At the HSE06 level, an Ir substitutional on Co in CoCl$_3$ (C2/m, monoclinic) (1 of 8 replaced) (remark: doubtful: it includes the strain energy of another functional's geometry) shows a ΔE$_{sub}$ of 0.62 eV.

At the HSE06 level, a S substitutional on P (site 3 of 4) in AlB$_3$P$_4$ (R3m, rhombohedral) (1 of 16 replaced) shows a ΔE$_{sub}$ of -0.32 eV.

At the PET-OMAD-S (machine-learned potential) level, an Al substitutional on Pb in PbCdSn$_2$Se$_4$ (P$\bar{1}$, triclinic) (1 of 4 replaced) shows a ΔE$_{sub}$ of -0.25 eV.

At the PET-OMat-S (machine-learned potential) level, a Cu substitutional on Cr in V$_5$W$_2$Cr (I4/mmm, tetragonal) (1 of 4 replaced) shows a ΔE$_{sub}$ of 0.61 eV.

At the PBEsol level, a P substitutional on Sb in a sheet of SbBO$_3$ (1 of 6 replaced) shows a ΔE$_{sub}$ of -0.31 eV.

According to MACE-MPA-0 (machine-learned potential), Ga substituting for Hg in Cu2HgSiS4 (Pmn21) (1 in 4) has a ΔE$_{sub}$ of -0.62 eV.

According to optB86b-vdW, Ti substituting for Mn in WMn2 (Fd-3m) (1 in 16) (remark: doubtful: it includes the strain energy of another functional's geometry) has a ΔE$_{sub}$ of 0.54 eV.

According to PET-OMat-S (machine-learned potential), a Ta substitutional on Bi in rhombohedral perovskite BiAlO$_3$ (1 of 8 replaced) has a ΔE$_{sub}$ of -0.37 eV.